Calculated properties

Crystal; Symmetry; Functional; Result
CaAgZnSn2; I-4m2; DFT-r2SCAN; "EFG tensor eigenvalue V_zz for Ca 0.74 ×10²¹ V/m²; electric field gradient asymmetry η at the calcium nucleus 0.00; unsigned quadrupole coupling constant (QCC) of Ca 0.729 MHz; maximum calcium nuclear quadrupole resonance (NQR) frequency 0.156 MHz; EFG tensor eigenvalue V_zz for Ag -3.75 ×10²¹ V/m²; electric field gradient asymmetry η at the silver nucleus 0.00"
LiClO4·H2O; C2/c, No. 15; DFT-r2SCAN; splitting of the top two valence bands 0.00 eV